Calculated properties

Calculations on Ba<sub>5</sub>AuTa<sub>24</sub>O<sub>66</sub> (C2) with r2SCAN (remark: the magnetic order is undecided) yield a net magnetization of 0.01 Bohr magnetons per atom. Calculations on Li<sub>2</sub>Ti<sub>4</sub>O<sub>9</sub> (P-3c1) with r2SCAN yield a modulus of elasticity in shear of 48 GPa and a Young's modulus of 125 GPa.